Mg2NiAl3 intermetallic (space group P63/mmc, no. 194), neutral nickel-site vacancy, 36 atoms/cell / r²SCAN+rVV10 / mean density of states in a window of roughly ±0.4 eV centred on EF 0.317 states/eV per atom
Ca2Mg5Y (space group I4/mmm) / r²SCAN+D3(BJ)-ATM / formation energy from the elements -0.07 eV per atom
LaY5As6 (space group C2/m), neutral Y vacancy (site 2 of 3), 36-atom cell, from the pure elements / DFT-r2SCAN / energy of formation 7.01 eV
GdNbO4 (space group C2/c), N substituting for O (3-fold site), 1 in 16 / r²SCAN50 (remark: doubtful: the run may have ended in a false, metastable or unconverged electronic or spin state) / net μ_spin per cell 29 μB
WNiSi (space group Pnma), (001) surface, 3.5 Å film / DFT-PBEsol / calculated band-gap energy 0.00 eV
tantalum niobium germanide (TaNb2Ge2) (space group P4/mbm, no. 127) / PBEsol+DMFT / maximum long-time d-shell magnetic moment in the paramagnetic phase 0.040 μB / largest instantaneous d-shell magnetic moment 1.716 μB / m*/m_band 1.056
magnesium indium vanadium chloride (MgInVCl6) (space group P312, no. 149), (11-20) face, t_film = 9.5 Å / r²SCAN+rVV10 / surface energy σ 0.32 J/m^2
Mg4Rh2Ag3 (space group P-3m1) / DFT (LDA) / calculated band-gap energy 0.00 eV
calcium tin telluride (CaSn2Te3), (001) slab, film thickness ~13 Å, {110}-oriented with respect to the parent cubic axes / HLE16 / E_vac − E_CBM 5.12 eV
Al3P2As (space group Cmc21, no. 36), tin dopant on an aluminum site (site 2 of 3), 1 in every 36 substituted / DFT-HSE06 / calculated max. energy gap near EF 2.226 eV / calculated highest occupied to lowest unoccupied eigenvalue gap 0.000 eV
AlGaNSb (space group Cc, no. 9), (010) face, t_film = 3.7 Å / DFT (LDA) / calculated Eg (direct) 1.560 eV
In2GeTe6 (space group C2/c, no. 15), (010) face, t_film = 13.4 Å / vdW-DF2 / calculated band-gap energy 0.00 eV
hafnium nickel arsenide (HfNi7As2) (space group I4/mmm, no. 139) / DFT-r2SCAN / unit-cell edge length a 3.698 Å / c 19.03 Å
FeNi5 intermetallic (space group P4/mmm, no. 123), (110) face, t_film = 10.4 Å / DFT-r2SCAN / work function φ 4.80 eV
Y2Au2Pb intermetallic (space group P42/mnm, no. 136), silver dopant on a lead site, 1 in every 8 substituted / DFT-r2SCAN / unit-cell edge length a 7.988 Å / c 7.463 Å / mean dopant-site bond length (CN = 14) 3.389 Å / per-atom volume change ΔV/V0 -0.391 %
zirconium tin sulfide (ZrSnS4), neutral antisite sulfur on the tin sublattice in a sheet, 36 atoms/cell / DFT-HSE06 (remark: doubtful) / E_vac − E_CBM 5.22 eV
H3OBr (space group R3m, no. 160), ultrathin sheet, 2-layer slab / DFT (LDA) (remark: doubtful) / valence band maximum below the vacuum level 7.78 eV
Co3GaAl2 intermetallic (space group P4/mmm, no. 123), (110) face, t_film = 8.0 Å / DFT-r2SCAN (remark: doubtful: it includes the strain energy of another functional's geometry) / surface energy σ 2.16 J/m^2
Al3Cu2CoZrSc2 (space group Amm2, no. 38), (010) face, t_film = 17.0 Å / PET-OMat-S (machine-learned potential) / surface energy σ 1.41 J/m^2
Ag8Sn3 intermetallic (space group C2/m, no. 12), aluminum dopant on a tin site (next to 11 Ag and 1 Sn), 1 in every 9 substituted / r²SCAN+SOC / mean density of states in a window of roughly ±0.4 eV centred on EF 0.288 states/eV per atom
MgScCu2Ga2 intermetallic (space group P-3m1, no. 164) / SOGGA / mean density of states in a window of roughly ±0.4 eV centred on EF 0.418 states/eV per atom
IrPS3Se (space group C2/m), sheet, 1 layer / r²SCAN+D3(BJ) / E_vac − E_CBM 4.21 eV
Na2ZrTeO6 (space group R-3), In substituting for Zr, 1 in 4 / DFT-r2SCAN / reflectance (589 nm) 8.716 % / refractive index at 589 nm 1.837 / optical extinction coefficient at a wavelength of 589 nm 0.020 / refractive index at 193 nm 2.156 / optical extinction coefficient at a wavelength of 193 nm 0.883
HfNbMn2 intermetallic (space group P4/mmm, no. 123), (110) face, t_film = 4.3 Å / PBEsol+SOC / work function φ 4.18 eV
Ti4PbSn intermetallic (space group Amm2, no. 38) / DFT (LDA) / mean density of states in a window of roughly ±0.4 eV centred on EF 1.033 states/eV per atom
Zr2HfSe3Te3 (space group P3m1, no. 156), bismuth dopant on a tellurium site (site 3 of 3), 1 in every 12 substituted / HSE06+D3(BJ) / mean density of states in a window of roughly ±0.4 eV centred on EF 0.204 states/eV per atom
Mg6IrBi2 intermetallic (space group P31m, no. 157), neutral antisite bismuth on the magnesium sublattice (9-fold site), 27-atom supercell, referenced to the pure elements / DFT-HSE06 (remark: doubtful: it includes the strain energy of another functional's geometry) / energy of formation 0.68 eV
La3YNi8 intermetallic (space group Cm, no. 8), neutral nickel-site vacancy (site 4 of 4), 36-atom supercell, referenced to the pure elements / r²SCAN+rVV10 / energy of formation 1.65 eV
scandium vanadium oxide (Sc2V2O7) (space group C2/m, no. 12), manganese dopant on a scandium site, 1 in every 6 substituted / mBEEF / calculated max. energy gap near EF 0.997 eV / calculated highest occupied to lowest unoccupied eigenvalue gap 0.079 eV
HfZr3Pd2 (space group P4mm), Zn substituting for Pd (next to 8 Zr), 1 in 8 / DFT-r2SCAN / energy of substitution 0.98 eV
Cu5Co2PtNi6 (space group Cm) / PET-OMat-S (machine-learned potential) / bulk modulus B0 179 GPa
ordered Mg0.8Zn0.2In (space group P4/mmm, no. 123) / DFT (LDA) (remark: doubtful: it includes the strain energy of another functional's geometry) / formation energy from the elements -0.06 eV per atom